Simulation summary

Pt(MeCp)Me3 adsorbed on bare β-Si3N4(0001), coverage 0.67 per nm², reacted: split into PtC9H15 (on N and Si) and H (on N), 3 Pt-C and 1 C-H bonds opened by HSE06-D3//r2SCAN+rVV10 (remark: not checked against measurements; the surface is metastable, as it has a lower form; other products may be lower) -> reactive adsorption energy from the gas (negative if exothermic) -8.01 eV
a shorted capacitor of polar (Pca21) Hf0.5Zr0.5O2 (001) between Mo(110) electrodes, 8 cation planes thick, ordered alloy, bcc Mo strained to fit the film, abrupt single-domain model, polarization counted from cubic fluorite, with 1/2 O added and 1/2 H added for each outermost cation at its top interface by LDA on r2SCAN+rVV10 geometries (remark: not checked against measurements; such voltages were far off in lab checks, mostly with the wrong sign) -> built-in voltage (top electron barrier minus bottom, at zero displacement field) 0.10 V
diamond-cubic Ge (space group Fd-3m), In on Ge's site next to Sb on Ge's site, at the measured lattice, charge 0 by r2SCAN (remark: such values missed their lab check; one k-point can split like atoms by about 0.3 eV) -> initial-state Ge 2p binding-energy shift from the perfect crystal (mean over 3 atoms 3.2 Å from the defect's centre) -0.44 eV, initial-state Ge 2p binding-energy shift from the perfect crystal (mean over 3 atoms 3.3 Å from the defect's centre) 0.19 eV, initial-state Ge 2p binding-energy shift from the perfect crystal (mean over 2 atoms 4.2 Å from the defect's centre) 0.07 eV, initial-state Ge 2p binding-energy shift from the perfect crystal (mean over 3 atoms 5.0 Å from the defect's centre) -0.09 eV, initial-state Ge 2p binding-energy shift from the perfect crystal (mean over 3 atoms 5.2 Å from the defect's centre) 0.05 eV
amorphous oxide of In and Ga in the atomic ratio 2:1, Ga atom (bonded to 5 O at 1.84 to 2.09 Å), defect-free, quenched sample 4 by r2SCAN with semicore states (remark: such values missed their lab check; a learned potential made the glass) -> quadrupole coupling C_Q of ⁷¹Ga 24.9 MHz
a Si dangling bond (backed by two C and one N) with Al in place of the Si near the interface of nitrided SiO2 on 4H-SiC(11-20), 0.7 Å into the 4H-SiC from interface 2 by TASK (remark: one site in one model; the same calculation in HSE06 missed its lab check) -> transition level above valence band of 4H-SiC (0/-1) 2.94 eV
t-phase HfO2 (space group P42/nmc) with 3.12 cation% Mg and 6.25 cation% Nb, stress-free, one quasi-random Hf29Nb2MgO64 cell by r2SCAN+rVV10 (remark: this method missed its lab check; the cell is held, and may deform if free; functionals disagree widely) -> mean static permittivity (at fixed strain) 68.7, lowest principal static permittivity (at fixed strain) 17.5, middle principal static permittivity (at fixed strain) 87.3, highest principal static permittivity (at fixed strain) 101.5
non-crystalline Ga2O3, Ga atom (bonded to 4 O; to 5 O without the defect; 2.63 Å from the defect) at an O vacancy holding one H (charge -1; as H on metal; the missing O was bonded to 3 Ga; nearest metals Ga at 1.4 Å, Ga at 1.5 Å, Ga at 2.6 Å, Ga at 2.8 Å and Ga at 3.4 Å) by r2SCAN (remark: not checked against measurements; a learned potential made the glass; the structure isn't a minimum in HSE06; metals trap two of the electrons; without the cell's charged background, about 0.2 eV higher per unit of positive charge; with the core hole its sign may differ) -> initial-state Ga 1s binding-energy shift (relative to its element's mean in the defect-free film) 0.46 eV, initial-state Ga 1s binding-energy shift (relative to the same atom without the defect) 0.27 eV
(0001)-oriented GaN with NH2 (θ = 0.75) and NH3 (θ = 0.25) on separate top Ga atoms, after Br-for-NH2 substitution at an areal density of 1.0 × 10¹⁴ cm⁻², 1.05 nm² cell by r2SCAN+rVV10 (remark: the polar slab has an unscreened field) -> highest occupied level of the slab's upper half (relative to vacuum) -5.63 eV, lowest unoccupied level of the slab's upper half (relative to vacuum) -2.11 eV
α-quartz silicon dioxide, (Zr_Si–P_Si) defect complex, charge 0, spin 1/2, about C1 symmetry, nucleus: O with 1 Si at 1.63 Å, 1 P at 1.73 Å and 1 Zr at 2.76 Å, 1.73 Å from the atom with the most spin by r2SCAN on HSE06 geometries (remark: this charge is never the stable one; in a test radical the isotropic part was over 25% off the all-electron value) -> isotropic ¹⁷O hyperfine coupling a -158 MHz, axial ¹⁷O hyperfine coupling b (A∥ = a + 2b) -28.0 MHz
4H-carborundum (space group No. 186), pair made of vanadium substituting for Si and F substituting for C, 4H polytype, charge +2, spin 1, on the hexagonal site of C and the quasi-cubic site of Si, about C1 symmetry, nucleus: C with 3 Si at 1.85 to 1.86 Å and 1 V at 2.00 Å, 2.0 Å from the atom with the most spin by r2SCAN on HSE06 geometries (remark: in a test radical the isotropic part was over 25% off the all-electron value) -> isotropic ¹³C hyperfine coupling a -12.3 MHz, axial ¹³C hyperfine coupling b (A∥ = a + 2b) 0.41 MHz
free-standing (11-20) film of hexagonal La2O3, space group P-3m1, 8 cation layers thick, indexed on a 3.9 × 3.9 × 6.1 Å cell, with 2 H2O taken up on each face per 41 Å² cell by one-shot HSE06 on r2SCAN+rVV10 orbitals and geometries (remark: not checked against measurements; sensitive to the arrangement of H; the k-mesh can miss a band edge) -> ionisation energy (mean of both faces) 5.58 eV, electron affinity (mean of both faces) 0.80 eV, calculated band gap (counting any surface states) 4.79 eV
orthorhombic MgZnO2 (space group No. 26), Pd_i, an ordered alloy by HSE06 (remark: a lower state may be missing; less sure for a partly filled d or f shell; the host's gap may be too narrow; this method missed its lab check) -> transition level above valence band (+3/+2) 0.32 eV, transition level below conduction band (+3/+2) 3.54 eV, transition level above valence band (+2/+1) 1.31 eV, transition level below conduction band (+2/+1) 2.55 eV, transition level above valence band (+1/0) 2.17 eV, transition level below conduction band (+1/0) 1.70 eV